compound & system & method & shortest Ti–O interatomic distance [Å] & radial force constant of the shortest Ti–O pair [eV/Å²] & d(Ti–O) for the 2nd closest O atom [Å] & k$_{stretch}$(Ti–O) for the 2nd closest O atom to Ti [eV/Å²] & 3rd shortest Ti–O interatomic distance [Å] & Ti–O stretching force constant for the 3rd nearest O atom [eV/Å²] \\
\hline
baddeleyite-type hafnium dioxide & Ti-on-Hf substitution (Ti$_{\mathrm{Hf}}$), charge state q = 0 & HSE06 hybrid DFT & 1.87 & 8.0 & 1.92 & 4.4 & 2.00 & 3.0 \\